First-principles data

B-Nb2O5 [C2/c], H on O's site, on the 8f site with 2 Nb neighbours at a mean 1.94 Å by r²SCAN with HSE06 band edges + a polaron self-interaction correction (remark: this method missed its lab check on levels) => ZPL position for hole capture by a center of charge 0 3.57 eV, relaxation energy E_rel (hole capture, initial charge 0) 0.67 eV, average phonon energy for hole capture in charge state 0 84 meV, lower bound on the Huang–Rhys factor S for hole capture in charge state 0 8.0, classical hole capture barrier (q = 0) 3.13 eV, FWHM at 300 K of the luminescence from hole capture by a centre of charge 0 0.58 eV
o-HfO2 [Pca2_1], C_O, lattice site of multiplicity 4 and Wyckoff letter a, bonded to 4 Hf and 3 O, bond lengths averaging 2.33 Å by HSE => ZPL position for hole capture by a center of charge -2 3.09 eV, relaxation energy E_rel (hole capture, initial charge -2) 1.12 eV, average phonon energy for hole capture in charge state -2 56 meV, lower bound on the Huang–Rhys factor S for hole capture in charge state -2 20.2, classical hole capture barrier (q = -2) 0.86 eV, emission peak energy for radiative hole capture in charge state -2 1.96 eV